{"formula": "alpha-Al2O3", "sg": "R-3c", "case": "interstitial Cu, charge +1, atom: Cu with 6 O at 2.06 Å and 2 Al at 2.18 to 2.19 Å, part of the defect", "xc": "r2SCAN ΔSCF", "remark": "such values missed their lab check, which had only other elements", "core-level Cu 2p binding-energy shift (relative to Cu on Al's site at charge -2) [eV]": 2.78, "initial-state part of the Cu 2p shift (relative to Cu on Al's site at charge -2) [eV]": 2.64, "final-state (screening) part of the Cu 2p shift (relative to Cu on Al's site at charge -2) [eV]": 0.14}
{"formula": "RuF adsorbed on Ru(0001) with an I precoverage of 5.9 nm⁻²", "case": "A = 1.02 nm²", "xc": "r2SCAN+rVV10//rev-vdW-DF2", "remark": "the same calculation in rev-vdW-DF2 missed its lab check on clean surfaces", "formation energy (against Ru(s), HF(g) and H2(g)) [eV]": 0.93, "change in adsorption energy from the clean surface (positive if weaker) [eV]": 0.75}